Crystal, Functional, Sr-Br bond distance to the departing ligand in the reactant complex [Å], Total Wiberg-Mayer bond order to the leaving ligand, Relaxed force constant (1/compliance constant) of the scissile bond [N/m], net Bader charge on the leaving group in the reactant [e], Electronic bond dissociation energy without fragment relaxation [kJ/mol]
gas-phase reaction SrBr2 → SrBr + Br, PBE0-D3(BJ), 2.753, 0.36, 109, -0.81, 424